r²SCAN+rVV10 gives H2O2 on an otherwise clean Mo(110) surface (coverage 0.89 per nm², reacted: split into 2 × OH (on Mo), 1 O-O bond opened) a total Bader charge of the atoms originally in the adsorbate of -1.34 e and a ΔΦ_ads of -0.78 eV.
r²SCAN predicts that a Zn atom (bonded to 4 O; 2.54 Å from the defect) at interstitial H (charge -1; as a hydroxyl; nearest metals Ga at 2.5 Å, Zn at 2.5 Å, In at 2.6 Å, In at 2.6 Å and Zn at 3.3 Å) in amorphous phase of InGaZnO4 (3 K/ps quench) (remark: not checked against measurements; a learned potential made the glass; it may ionize in a larger cell; metals trap two of the electrons, and in HSE06 such forms are almost never as stable as charge +1; without the cell's charged background, about 0.2 eV higher per unit of positive charge; with the core hole its sign may differ) has an initial-state Zn 1s core-level binding energy shift relative to the Zn average in the defect-free film of -0.28 eV and a defect-induced initial-state shift in the Zn 1s binding energy of the same atom of -0.16 eV.
GGA-PBEsol predicts that anatase-phase TiO2 (monodomain epitaxial (101) film, misfit strain -1%, C2/m symmetry, ideal anatase cell setting, at 0 K and constant strain) (remark: the same calculation in r2SCAN+rVV10 missed its lab check) has a large-signal out-of-plane permittivity over ±1 MV/cm of 64.4, an induced out-of-plane polarisation at a field of 1 MV/cm of 5.62 μC/cm2 and a dielectric energy storage density under a field of 1 MV/cm perpendicular to the film of 2.78 J/cm³.
ωB97M-V//r²SCAN+rVV10 predicts that the reaction Al* + 3 HCl(g) + 2 pyridine(g) → Al vacancy holding 3 H + AlCl3(py)2(g) (py = pyridine) at a top Al atom (originally bonded to 3 O) on bare amorphous Al2O3 (1.11 nm² cell) (remark: not checked against measurements; one patch of a glass that a learned potential made) has an energy change of the overall reaction per etched atom of -4.48 eV.